First-principles data

Crystal & Space group & Functional & Bulk modulus B0 [GPa] \\
\hline
tetragonal AgYSr2F8 & No. 139 & DFT (PBEsol) & 78 \\
Cd2Si2Bi3Sb & C2 & SevenNet-l3i5 (machine-learned potential) & 34 \\